Computed values

Calculations on the etch step (*Ge)(*GeH)2Ge(OH) + H2O(g) + H2O(g) → (*Ge)(*GeH)Ge(OH)2 + *GeH2 + H2O(g) (H2O breaking the Ge-Ge chain bond, with a second H2O as the proton's relay) on H/Ge(110) at a coverage of one H on every top-layer Ge atom (cell area 1.36 nm²) with r2SCAN+rVV10 yield an equilibrium length of the product's new Ge-O bond of 1.80 Å and an equilibrium length of the product's new Ge-H bond of 1.53 Å.